Simulation summary

- clean W(110) surface, reaction [C6H5N]H* + SiH3(NSi2H6) → [C6H5N]SiH3* + disilazane at a full inhibitor layer of aniline (bound by aniline → C6H6N* + ½ H2; 2.7 per nm²), simulation cell cross-section 1.48 nm²: r2SCAN+rVV10 (remark: not checked against measurements; from a constrained structure, not a true saddle) transition-state energy referenced to the reactants at infinite separation -0.37 eV, activation barrier from the adsorbed state 0.28 eV
- monoclinic HfO2(-111) chlorinated to 2.3 Cl/nm² at terminal sites and 6.9 Cl/nm² at bridging sites, reaction Cl* + RuO4 → RuO4Cl* (bound by one of its O in the place of that Cl), simulation cell cross-section 1.31 nm²: r2SCAN+rVV10 (remark: not checked against measurements; includes the strain of a crowded layer) reaction energy with the products still adsorbed, referenced to the separated reactants 0.60 eV
- clean Ru(0001) surface, reaction Hf(MeCp)2Me2 → Hf(MeCp)Me2* + MeCp* (Hf(MeCp)2Me2 = dimethylbis(methylcyclopentadienyl)hafnium) at a full inhibitor layer of butanethiol (bound by BuSH → C4H9S* + ½ H2; 5.7 per nm²), less one molecule per cell,, 1.57 nm² slab cell, gas phase at 10 Pa: transition-state theory on rev-vdW-DF2//r2SCAN+rVV10 (remark: not checked against measurements; from a constrained structure, not a true saddle; the final products' energy is unknown; with estimated vibrations) log10 of the net rate per site in s⁻¹ at 150 °C, ignoring competing reactions -62.8, log10 of the net rate per site in s⁻¹ at 250 °C, ignoring competing reactions -51.3, log10 of the net rate per site in s⁻¹ at 350 °C, ignoring competing reactions -43.5
- clean Cu(111) surface, reaction C5H9O2* → C4H9* + CO2 at a full inhibitor layer of pivalic acid (bound by tBuCOOH → C5H9O2* + ½ H2; 3.4 per nm²), simulation cell cross-section 1.48 nm²: optB88-vdW//r2SCAN+rVV10 (remark: r2SCAN+rVV10 missed its lab check on layers' densities and losses) activation barrier 2.81 eV, energy of reaction to the separated products 1.25 eV
- amorphous SiO2 with 4.1 OH per nm², tetrakis(dimethylamido)hafnium adsorbed on a full inhibitor layer of (dimethylamino)dimethyl(octyl)silane (bound by SiMe2(nOct)(NMe2) + H* → SiC10H23* + C2H7N; 2.8 per nm²), less one molecule per cell,, 1.45 nm² cell: r2SCAN+rVV10 (remark: a better pose may have been missed; one patch of a glass that a learned potential made; the reference layer relaxed to a lower form; the slab has a lower form) closest H···H contact between the adsorbed molecule and the inhibitor layer 2.25 Å, h(Hf) of the precursor above the uppermost heavy atom of the unperturbed layer -1.4 Å, net Bader charge of the adsorbed molecule 0.00 e
- clean TiN(100), reaction C8H10N* + H2 → PhNMe2 + H* at a full inhibitor layer of N,N-dimethylaniline (bound by PhNMe2 → C8H10N* + ½ H2; 2.2 per nm²), simulation cell cross-section 1.78 nm²: r2SCAN+rVV10 dTS(H–C) of the bond formed in the reaction 1.51 Å, interatomic H–H distance at the TS for a bond that breaks 0.93 Å, dTS(N–Ti) of the bond cleaved in the reaction 2.42 Å, dTS(C–Ti) of the bond cleaved in the reaction 2.40 Å, lower bound on ν_imag of the transition state 753 1/cm, ΔZPE‡ relative to the separated reactants 0.10 eV